DFT results

r2SCAN meta-GGA gives the (11-20) surface of Cu2FeAlO4 (space group P-3m1) (4.2 Å film) a mean NN distance of 1.807 Å, a height difference between the highest and lowest nuclei in the film of 2.931 Å and a smallest interatomic separation of 1.757 Å.

HSE06 hybrid DFT predicts that SrPb2TeSe2 (space group Imm2) (remark: doubtful: it includes the strain energy of another functional's geometry) has an alloy formation enthalpy from the Immm parent compounds SrPb2Te3 and SrPb2Se3 of 15.66 meV/atom.

r2SCAN meta-GGA gives La3GdCd12 (space group P-6m2) a calculated bandgap of 0.0 eV.

r2SCAN meta-GGA predicts that the Co2PdNi2(101) surface (space group I4/mmm) (film thickness 10.0 Å) has a total magnetic moment per atom of 1.1 Bohr magnetons per atom.

HSE06 hybrid DFT gives a neutral Al monovacancy (VAl) in Pt5Al (space group P-62m) (36-site supercell, μ_Al at the Al-rich limit) (remark: doubtful: it includes the strain energy of another functional's geometry) an E_form of 4.5 eV.

BEEF-vdW predicts that the GdNi4As2(100) surface (space group P42/mnm) (film thickness 7.2 Å) has an E_vac − EF of 4.8 eV.

SevenNet-0 (machine-learned potential) gives ordered Hf2.5Zr0.5Fe (space group Cm) a formation enthalpy of -0.2 eV atom⁻¹.

r2SCAN+SOC gives the YPtSn(10-10) surface (space group P-62m) (film thickness 12.9 Å) (remark: doubtful: it includes the strain energy of another functional's geometry) a γ_surf of 1.4 J/m^2.

HSE06 hybrid DFT predicts that MoRu2Ni2 (space group I4mm) has a calculated bandgap of 0.0 eV.

PBEsol+SOC gives the Fe2Ir3Zn(101) surface (space group P4/mmm) (film thickness 5.2 Å) a DOS near EF (about ±0.2 eV) of 1.183 states/eV per atom, a maximum local spin moment of 2.725 μB and a maximum magnitude of the site-projected orbital moment of 0.114 μB.

Experiment gives PdS (P42/m) a band gap of 1.6 eV. HSE12 predicts that vysotskite (PdS) (space group P42/m) has a calculated widest DOS gap near the Fermi level EF of 1.203 eV and a calculated gap between the highest occupied and lowest unoccupied levels of 1.203 eV.

SCAN+rVV10 gives MoCoP (space group Pnma) a DOS near EF (about ±0.4 eV) of 0.598 states/eV per atom.

HSE06 hybrid DFT gives the RhPdZnAl(110) surface (space group P4mm) (film thickness 10.7 Å) a DOS near EF (about ±0.2 eV) of 0.276 states/eV per atom.

AM05 predicts that Cl substituting for Se (ClSe) (next to 2 Hf and 1 Te) in a sheet of HfTeSe4 (site fraction 1/24) has a calculated widest DOS gap near the Fermi level EF of 1.043 eV and a calculated gap between the highest occupied and lowest unoccupied levels of 0.000 eV.

AM05 predicts that Cs2PtCl2Br2 (space group Pmm2) has a calculated widest DOS gap near the Fermi level EF of 1.870 eV and a calculated gap between the highest occupied and lowest unoccupied levels of 1.870 eV.

PET-OMat-S (machine-learned potential) predicts that a neutral Al self-interstitial (Al_i) in GaAl7N7As (space group Pm) (32-atom simulation cell, with respect to the elemental phases) has an E_form of 4.7 eV.

HSE06 hybrid DFT predicts that the (10-11) facet of bismuth (Bi) (space group P63/mmc) (film thickness 7.7 Å) (remark: doubtful) has a DOS near EF (about ±0.2 eV) of 0.467 states/eV per atom.

optB88-vdW gives the Pd5Ag3(110) surface (space group Fmmm) (film thickness 11.4 Å) an E_vac − EF of 5.2 eV.

r2SCAN+SOC predicts that the TiNb2C(10-10) surface (space group P63/mmc) (film thickness 8.0 Å) has an E_vac − EF of 3.4 eV.

DFT (PBEsol) predicts that Ni13Al3 (space group Amm2) has an a-axis lattice constant of 5.055 Å, a b of 8.014 Å and a cell length c of 8.560 Å.

r2SCAN meta-GGA gives neutral Cu on the Ag site (CuAg) in AuAgCuIn (space group P3m1) (36-atom supercell) (remark: doubtful: the cells may differ in a second way, such as a distortion that only some of them made, so their differences needn't come from the stated change) a displacement d_max of the most displaced host atom of 0.320 Å.

r2SCAN meta-GGA predicts that Cs2ThH2S4 (space group P-1) has a formation enthalpy of -1.4 eV atom⁻¹.

r2SCAN meta-GGA predicts that Ga substituting for Sn (GaSn) in SnSb11 (space group P3m1) (site fraction 1/4) has a DOS near EF (about ±0.4 eV) of 0.236 states/eV per atom.

DFT (PBEsol) predicts that Sn substituting for Si in K2SiAs2 (space group Ibam) (1 in 10) has a ΔE_sub of 0.4 eV.

r2SCAN+SOC gives Hg substituting for Au (HgAu) (next to 2 In, 4 Mg and 3 Y) in Mg2Y3Au3In (space group Cm) (site fraction 1/9) a DOS near EF (about ±0.4 eV) of 0.576 states/eV per atom.

r2SCAN meta-GGA predicts that In substituting for Hg in HgF2 (space group Fm-3m) (1 in 16) has a ΔE_sub of -4.1 eV.

r2SCAN meta-GGA predicts that a neutral Se vacancy (4-fold site) in Co4PdSe8 (space group I-4m2) (26-atom cell, from the pure elements) has an E_form of 2.2 eV.

r2SCAN+rVV10 gives Au substituting for Ge (AuGe) (site 2 of 3) in wollastonite-type calcium metagermanate (site fraction 1/6) a net μ_spin per cell of 1 μB and a maximum local spin moment of 0.493 μB.

r2SCAN meta-GGA predicts that the IrB3(11-20) surface (space group P-6m2) (film thickness 8.7 Å) has an E_vac − EF of 5.5 eV.

r2SCAN meta-GGA predicts that the Mg4Pt5Al(101) surface (space group P4/mmm) (film thickness 8.6 Å) has a γ_surf of 1.8 J/m^2.

optPBE-vdW predicts that a neutral Bi self-interstitial (Bi_i) in Ba3Bi4O12 (space group Im-3) (38-atom supercell) has a DOS near EF (about ±0.4 eV) of 0.085 states/eV per atom.

MACE-MPA-0 (machine-learned potential) predicts that Ga substituting for Sn in CaLa2CSn (space group P2/m) (1 in 6) has a ΔE_sub of 1.3 eV.